cadmium metagermanate (space group R-3c)
functional: PBEsol
hole mass (harmonic mean over directions): 1.909 m_e
shear modulus (Hill average): 93.16 GPa
Young's modulus (Hill average): 241.6 GPa
elastic constant C11: 362.6 GPa
elastic constant C12: 157.1 GPa

tin magnesium oxide (SnMgO2) (space group P4mm)
functional: r²SCAN+rVV10
remark: doubtful
hole mass (harmonic mean over directions): 1.594 m_e

yttrium scandium tantalum oxide (YScTa2O8) (space group P2), -1.6% uniaxial strain along [010]
functional: PBEsol
remark: doubtful
hole mass (harmonic mean over directions): 2.093 m_e

Ge1 O4 Ti1 (space group F-43m)
functional: LDA
remark: doubtful
hole mass (harmonic mean over directions): 2.070 m_e

Pb2Cd2SnSe5 (space group R3m)
functional: r2SCAN
hole mass (harmonic mean over directions): 0.286 m_e

LiNbO3-type lithium metatantalate, -1% uniaxial strain along [11-20]
functional: PBEsol
remark: doubtful
hole mass (harmonic mean over directions): 2.165 m_e

Hf1 La1 Na1 O6 Zr1 (space group F-43m), on the lattice of NaLaHfTiO6
functional: LAK
remark: doubtful
hole mass (harmonic mean over directions): 1.407 m_e

Hf1 O4 Te1 (space group Cmmm)
functional: r2SCAN
hole mass (harmonic mean over directions): 2.813 m_e

magnesium cadmium zinc selenide (MgCdZn2Se4) (space group P3m1)
functional: PBE
hole mass (harmonic mean over directions): 0.322 m_e

Ge1 O4 Si1 (space group I41md), +1% uniaxial strain along [110]
functional: PBE
hole mass (harmonic mean over directions): 1.299 m_e

Rh2O3 (space group R-3c), +2% biaxial strain in the (0001) plane
functional: PBE
hole mass (harmonic mean over directions): 2.024 m_e
energy relative to the unstrained cell: 8.205 meV/atom
mean in-plane stress, positive in tension: 6.021 GPa

erniggliite (Tl2As2SnS6), +2.4% biaxial strain in the (0001) plane, other dimensions held
functional: PBE
hole mass (harmonic mean over directions): 1.248 m_e
energy relative to the unstrained cell: 8.857 meV/atom
mean in-plane stress, positive in tension: 2.141 GPa

stannic sulfide, two-dimensional crystal, +1.5% biaxial strain in its plane
functional: r2SCAN
hole mass (harmonic mean over directions): 0.502 m_e
energy relative to the unstrained cell: 5.035 meV/atom
mean in-plane stress, positive in tension: 1.388 N/m

Al2SbAs (space group P-4m2)
functional: LDA
hole mass (harmonic mean over directions): 0.212 m_e
shear modulus (Hill average): 33.98 GPa
Young's modulus (Hill average): 86.70 GPa
elastic constant C11: 117.2 GPa
elastic constant C12: 28.35 GPa

barium lead tin oxide (BaPbSn2O6) (space group P4/mmm)
functional: vdW-DF-C09
remark: doubtful
hole mass (harmonic mean over directions): 1.512 m_e

AsAl2BN4 (space group Pm)
functional: PBE
hole mass (harmonic mean over directions): 1.303 m_e

sodium niobium bismuth oxide (Na2NbBiO6) (space group R-3)
functional: PBEsol
hole mass (harmonic mean over directions): 3.602 m_e

sodium metaantimonate (space group R-3), on the lattice of NaBiO3
functional: GLLB-SC
remark: doubtful
hole mass (harmonic mean over directions): 6.790 m_e

potassium silver aluminum chloride (K2AgAlCl6) (space group Fm-3m), +1.6% biaxial strain in the (001) plane
functional: GLLB-SC
hole mass (harmonic mean over directions): 1.080 m_e

Al1 Br1 P1 Rb1 (space group Cc)
functional: PBEsol
remark: doubtful
hole mass (harmonic mean over directions): 2.078 m_e

Ge1 O8 Si3 (space group Cmmm), -1.6% biaxial strain in the (001) plane
functional: PBEsol
hole mass (harmonic mean over directions): 1.184 m_e
energy relative to the unstrained cell: 7.237 meV/atom
mean in-plane stress, positive in tension: -8.575 GPa

barium calcium tin oxide (BaCaSn2O6) (space group Fm-3m)
functional: PBE
remark: doubtful
hole mass (harmonic mean over directions): 1.022 m_e

B1 C1 O1 Sc1, two-dimensional crystal, on the lattice of InBCO
functional: GLLB-SC
hole mass (harmonic mean over directions): 0.499 m_e

PbZrO3 (space group Amm2), +2% biaxial strain in the (001) plane
functional: PBE
remark: doubtful
hole mass (harmonic mean over directions): 0.654 m_e